Calculated properties

Compound, Symmetry, System, Theory, Remark, Result
pristine Mo(110), -, "band of the C-H stretch of CH2 bonded to two Mo and O (the higher in wavenumber of 2 such; one mode per cell) at the reacting site after the step OMe* → H2C=O* + H* (earlier: OMe is adsorbed alone), 1.1 nm² cell", rev-vdW-DF2, not checked against measurements; the product may have lower forms, IR intensity per cell with the field normal to the surface 0.0 km/mol
"GaEt3 adsorbed on 4H-SiC(0001), with one H on each top Si atom", -, "coverage 1.02 per nm², intact", HSE06-D3//r²SCAN+rVV10, not checked against measurements, adsorption energy (negative if bound) -0.76 eV
"fluorinated α-Al2O3(0001), with 10.2 F per nm²", -, "reaction Al(NMe2)2* + F* + HNMe2(g) → Al(NMe2)3* + HF(g) at a top Al atom (originally bonded to 3 F and 3 O), in a rebuilt form of the surface, 1.37 nm² cell", r²SCAN+rVV10, "not checked against measurements; a state may be metastable; the surface has many rebuilt forms, and lower ones may exist", ligand uptake energy (negative = exothermic) 1.66 eV
LiF(100), -, "ligand transfer F* + BFCl2 → Cl* + BF2Cl, which hands Cl to a top Li atom (originally bonded to 5 F), 1.18 nm² cell", r²SCAN+rVV10, not checked against measurements, energy of the most strongly bound state found relative to the separated reactants -1.27 eV; ΔEr from the lowest-energy bound state found to the separated products 0.93 eV
the gas-phase ligand exchange RuHF4 + SiH4 → RuH2F3 + SiH3F, -, -, r²SCAN-D4//ωB97X-D3(BJ), not checked against measurements; spin-contaminated, H(TS) − H(separated reactants) at 298 K on the doublet (S = 1/2) surface 100.3 kJ mol⁻¹
bare wurtzite ZnO(10-10), -, "ordered monolayer of the phosphonic acid C6H7O3P (R-PO(OH)2 → RPO3H* + H*, R = phenyl, H* on a surface anion), 3.98 molecules per nm², 2 per cell", rev-vdW-DF2, "this kind of calculation missed its lab check; such changes were mostly too negative; protons moved, so the layer isn't quite the equation's product", "work function change upon coating (vacuum level shift, no band bending) -0.58 eV"
"HfO2:Ca (Pca2₁, 6.25% cation-site substitution, 3.12% of O sites vacant for charge balance)", -, "(111) film at +2% biaxial strain, one quasi-random Hf30Ca2O62 cell, uniform polarization reversal through the tetragonal structure", LDA, not checked against measurements; the tetragonal structure is distorted, "ferroelectric switching barrier 35.4 meV per formula unit; ΔE(reversed − initial), same dopant site occupancy 30.2 meV per formula unit; Psp (half the switching charge along c) 41.3 μC/cm2"
monoclinic HfO2, -, "(Y_Hf + V_O) complex, in its lowest form at each charge", DD-r²SCAN, not checked against measurements, "relaxation volume (charge state +1, electron reservoir at the VBM) 4.9 Å3; relaxation volume for q = +1, EF at the CBM 6.1 Å3; slope of defect formation energy vs. (001) biaxial tensile strain, charge state +1, Fermi level at VBM -65 meV/%; slope of defect formation energy vs. tensile strain, uniaxial stress along [100], charge +1, Fermi level at the valence band edge -5 meV/%"
H2O on the hfac-covered Rh(111) surface (1.3 hfac nm⁻²), -, "1.57 nm² cell, hfac: hexafluoroacetylacetonate", RPBE//rev-vdW-DF2, the same calculation in rev-vdW-DF2 missed its lab check on clean surfaces, adsorption energy E_ads (negative = bound) -0.50 eV
reaction Ir(MeCp)(chd)* → Ir(MeCp)* + chd* on Ir(111) precovered with 3.7 NH per nm², -, "1.61 nm² cell, chd: 1,3-cyclohexadiene", harmonic transition-state theory on r²SCAN+rVV10//rev-vdW-DF2, "the same calculation in rev-vdW-DF2 missed its lab check on clean surfaces' barriers; the layer has a lower arrangement that the search missed; the search may have missed a lower arrangement of the layer; the path may rise further; only an estimate, as no saddle converged; may be too fast, as any rise to the separated fragments isn't counted", "log10 of the rate constant of the forward reaction in s⁻¹ at 200 °C 2.1; log10 of the rate constant of the forward reaction in s⁻¹ at 300 °C 4.0; log10 of the rate constant of the forward reaction in s⁻¹ at 400 °C 5.3; log₁₀ of the reaction probability per gas-surface collision at 300 °C, without blocking by the layer -3.9"
amorphous In-Zn oxide (In:Zn = 1:3), -, "O atom (neighbours Zn at 1.84 Å (which has 3 O), Zn at 1.94 Å (4 O), Zn at 1.96 Å (4 O), Zn at 2.24 Å (4 O); 3.4 Å from the defect) at an O vacancy holding one H (charge +1; as H on metal; the missing O was bonded to 4 Zn; nearest metals Zn at 1.9 Å, Zn at 2.0 Å, Zn at 2.1 Å, Zn at 2.7 Å and Zn at 3.4 Å)", LAK ΔSCF on r²SCAN geometries, "not checked against measurements; a learned potential made the glass; without the cell's charged background, about 0.2 eV higher per unit of positive charge", "O 1s chemical shift in binding energy, referenced to the average of all O sites in the defect-free film 0.38 eV"
TiC, Fm-3m, Fe on C's site, r2SCAN, -, Fe Bader charge -0.41 e; magnetic moment on the Fe atom 1.46 μ_B; defect relaxation volume 10.6 Å3; minimum Fe-Ti distance 2.12 angstrom; minimum Fe-C distance 2.22 angstrom
gaseous SeHF, -, name: fluorohydridoselenium, G0W0@ωB97X-D3(BJ)//ωB97X-D3(BJ), not checked against measurements, "binding energy of occupied level 6, counted from the highest, with levels of like energy grouped 23.3 eV; binding energy of occupied level 7, counted from the highest, with levels of like energy grouped 36.8 eV"
ordered Mg0.5Zn0.5Se, #115, "point defect Re_Mg, an ordered alloy", r²SCAN+rVV10 with HSE06 band edges, -, "zero-phonon transition energy for electron capture by the q = +2 defect 1.98 eV; relaxation energy E_rel (electron capture, initial charge +2) 0.24 eV; average phonon energy for electron capture in charge state +2 27 meV; lower-bound estimate of the Huang–Rhys parameter S for electron trapping in charge state +2 9.0; classical electron capture barrier for charge state +2 3.06 eV; emission linewidth at 300 K for electron capture by the +2 charge state 0.28 eV"
Si52N56H16 model of Si-rich a-SiN:H with 13% hydrogen content, -, "reaction Si-H + NH3 → Si-NH2 + H2 of one molecule with one Si-H bond, mean over 3 typical bonds", rev-vdW-DF2 on r²SCAN+rVV10 geometries, "barely checked against measurements; the glass is a bond-switching model; probably about 0.2 eV too low, to judge by coupled cluster on molecules; at some sites a higher saddle may lie on the way", TS energy (relative to the isolated molecule and bare glass) 1.44 eV
hydroxylated (0001) surface of hexagonal La2O3 with 10.0 OH groups per square nanometer, -, "band of the bend of OH bonded to Hf and two La (the 4th highest in wavenumber of 4 such; one mode per cell) at the reacting site after the step O-HfCl3* + H2O → O-HfCl2(OH)* + HCl (earlier: HfCl4 binds at O-H and loses Cl as HCl), 1.2 nm² cell", PBEsol, "not checked against measurements; one of several forms of this termination; the product may have lower forms; less sure, as it couples to atoms that were held", IR intensity per cell with the field normal to the surface 6.4 km/mol
a-In–Ga–Zn–O with cation ratio In:Ga:Zn = 1:2:1, -, "O atom (bonded to 1 In, 1 Ga and 2 Zn; 3.74 Å from the defect) at an O vacancy (charge 0; the missing O was bonded to 1 In and 2 Zn; nearest metals Zn at 1.6 Å, In at 1.6 Å, Zn at 1.9 Å, Ga at 3.4 Å and Ga at 3.6 Å)", HSE06 on r²SCAN geometries, such values missed their lab check; a learned potential made the glass, ¹⁷O quadrupole coupling C_Q (eQV_zz/h) 1.08 MHz
"aqueous cleavage of the Sn-O bond of Sn(OH)3-OZn(OH)(H2O)2 (a cluster model of an oxide of In, Ga, Zn or Sn, such as IGZO or ITO) by HF with H3O⁺", -, "3 further explicit waters, etchant at 1 mol/L, its parts already together, a path on which the metal first binds the new group", r²SCAN-D4/SMD//B3LYP-D4, "this method missed its lab check; the change with temperature is unreliable; the metal has fewer neighbors than in many solids, so may react far more easily than its film; the metal may hold too few waters; ωB97M-V's barriers on metals are below measured ones; forms with a further bridge, which can be much lower, were left out", log10 of the pseudo-first-order Eyring rate constant per bond in s⁻¹ at 80 °C and 1 mol/L preassociated etchant 7.5
amorphous SiO2 with an areal fluorine density of 4.1 atoms/nm², -, "etch step (*O)2SiF2 + NF3(g) → (*O)SiF3 + *ONF2 (NF3 breaking the Si-O back bond), at the Si that starts bonded to F at 1.56, F at 1.58, O at 1.60 and O at 1.61 Å, whose 1.61 Å bond breaks, 1.45 nm² cell", r²SCAN+rVV10, "this method missed its lab check on barriers; a lower path may exist; one patch of a glass that a learned potential made; one site of one small amorphous model; the surface is metastable, as it has a lower form", forward barrier from the adsorbed state 2.01 eV; E(TS) − E(separated reactants) 1.69 eV; reverse activation energy 1.98 eV; ΔE‡_overall (maximum of Ej − Ei with state j after state i) 2.01 eV
amorphous In-Ga-Zn oxide (In:Ga:Zn = 2:3:1), -, "O atom (bonded to 1 In and 2 Ga; 3.53 Å from the defect) at interstitial H (charge +1; as a hydroxyl; nearest metals Ga at 2.4 Å, Ga at 2.7 Å, Ga at 2.7 Å, Ga at 3.4 Å and In at 3.5 Å)", r2SCAN, "not checked against measurements; a learned potential made the glass; without the cell's charged background, about 0.2 eV higher per unit of positive charge; with the core hole its sign may differ", initial-state contribution to the O 1s binding energy shift from the average over O atoms in the defect-free film 0.47 eV; initial-state O 1s core-level shift (CLS) from the same atom's binding energy in the pristine structure 0.13 eV
Ga-Zn-O in the amorphous phase (Ga:Zn at. ratio 1:2), -, "O atom (neighbours Ga at 1.83 Å (which has 3 O), Ga at 1.88 Å (4 O), Zn at 1.96 Å (4 O); 3.01 Å from the defect) at an O vacancy holding one H (charge 0; as H on metal; the missing O was bonded to 2 Ga and 1 Zn; nearest metals Zn at 1.7 Å, Ga at 2.1 Å, Ga at 2.1 Å, Ga at 3.4 Å and Zn at 3.4 Å)", HSE06 on r²SCAN geometries, not checked against measurements; a learned potential made the glass; it may ionize in a larger cell; this form is never the stable one in HSE06, contact hyperfine parameter for O-17 -65.3 MHz; ¹⁷O hyperfine principal value (smallest in magnitude) -57.3 MHz; oxygen-17 principal hyperfine parameter A of intermediate magnitude -57.5 MHz; principal ¹⁷O hyperfine coupling constant of largest magnitude -81.1 MHz
the reaction Cu(dmap)2* → Cu(CH3N(CH3)CH2CH(CH2)O)(dmap)* + H* on Al-terminated θ-CuAl2(001) precovered with 2.7 C2H5 per nm², -, "1.83 nm² cell, dmap: 1-dimethylamino-2-propoxide", harmonic transition-state theory on RPBE//rev-vdW-DF2, "the surface itself rearranges; may be too fast, as any rise to the separated fragments isn't counted", "log₁₀ of the reaction probability per gas-surface collision at 300 °C, without blocking by the layer -6.4"
hexagonal wurtzite Al0.75Sc0.25N with a cation-site Si fraction of 8.33% and an anion-site C fraction of 8.33%, -, "stress-free, one quasi-random Al32Sc12Si4C4N44 cell, lowest unconstrained path found for polarization reversal in 48 formula units", PBEsol, not checked against measurements, ferroelectric switching barrier 80.5 meV per formula unit
"loss of one N atom from adsorbed N2O to the Ru(0001) surface, leaving NO* and N*, at a C2H5 precoverage of 4.9 per nm²", -, 1.02 nm² cell, RPBE//rev-vdW-DF2, "the layer has a lower arrangement that the search missed; the layer rearranges into a higher form than its reference, and a lower one may exist; the search may have missed a lower arrangement of the layer; the reactant is unbound in this method, so this means little", transition-state energy relative to the adsorbed reactant 0.15 eV
rhombohedral Sb2Te3, -, point defect Ni_Sb, DD-RSH-CAM, this charge state isn't settled, "r_min(Ni–Te), charge state q = -1 2.82 angstrom; Ni dopant offset from the lattice site at q = -1 0.19 angstrom"
"θ-TaN(0001), with a full layer of NH in the places of the next N", -, "N atom (in C6H18HfN3; bonded to 2 C and Hf; accepting an H bond from N; one of 3 alike) of the adsorbed product of the step N-H* + Hf(NMe2)4 → N-Hf(NMe2)3* + HNMe2, coverage 1.12 per nm²", r²SCAN+rVV10, an idealized termination; the program warned about the relaxation's electronic state; the product may have lower forms, "minimum bond distance r_min(N–C) 1.44 angstrom; longest N–C bond length 1.45 angstrom; r(N-Hf) 2.10 angstrom; accepted H-bond length (H···acceptor, N donor) 2.17 angstrom; z coordinate relative to the highest non-hydrogen atom of the slab without adsorbate 2.7 angstrom"
gaseous NO, -, name: nitric oxide, binary-encounter-Bethe (BEB) theory on G0W0 levels//ωB97X-D3(BJ), not checked against measurements, electron energy at the ionization cross section maximum 100 eV
reaction Al(EtCp)(CH3)* → Al(EtCp)* + CH3* on Al/Ir-terminated IrAl(110), -, -, harmonic transition-state theory on rev-vdW-DF2, "this method missed its lab check on barriers; an adsorbate's ring lies on the surface, and has nearly left its metal; close to its periodic image, so may depend on the cell's size; a lower path, on which other bonds change too, may exist; a much lower path may exist", log10 of the rate constant of the forward reaction in s⁻¹ at 200 °C -6.7; log10 of the rate constant of the forward reaction in s⁻¹ at 300 °C -3.5; log10 of the rate constant of the forward reaction in s⁻¹ at 400 °C -1.3
cubic BN (F-43m) with Si/(Si+B) = 3.12% (2.7×10²¹ cm⁻³), -, "periodic array of neutral dopants, at the undoped r2SCAN lattice, no spin-orbit coupling", HSE06 on r²SCAN geometries, not checked against measurements, number of free electrons donated by each dopant atom 1; calculated undoped host band gap 5.785 eV
In-Ga-O in the amorphous phase (In:Ga at. ratio 3:1), -, "O atom (bonded to 3 In; 1.97 Å from the defect) at interstitial H (charge +1; as a hydroxyl; nearest metals In at 2.4 Å, In at 2.6 Å, In at 2.6 Å, In at 2.8 Å and In at 2.9 Å)", HSE06 on r²SCAN geometries, such values missed their lab check; a learned potential made the glass, ¹⁷O quadrupole coupling C_Q (eQV_zz/h) 5.59 MHz
shorted FeCAP made of (001)-oriented Pca21 HfO2 and Mo(110) electrodes, -, "8 cation planes thick, bcc Mo strained to fit the film, abrupt single-domain model, polarization counted from cubic fluorite, with 1/2 O removed for each outermost cation at its top interface, polarized toward the top interface, at the interface that the polarization points toward", r²SCAN+rVV10, not checked against measurements; the film reconstructed here, interfacial separation (outermost film cations to first electrode plane) 2.43 angstrom; buckling of the first electrode layer 0.32 angstrom; area-normalized Bader charge of the adjacent half-electrode -2.05 e/nm²; average Bader charge per O atom in the film's outermost O layer -1.27 e; maximum height of the film's O atoms above its outermost cation plane 0.69 angstrom
Ni3Si, #221, "dissolved Pt, rich limits set by the pure elements or spontaneous vacancies, ignoring other compounds", PBEsol on r²SCAN geometries, the same calculation in r2SCAN missed its lab check; this route is in doubt, "equilibrium activation energy Q for diffusion via Ni vacancies in the Ni-rich limit, measured from its lowest-energy site 2.76 eV; activation energy for Ni-vacancy-mediated diffusion at equilibrium under Si-rich conditions, referenced to the most stable site 2.05 eV"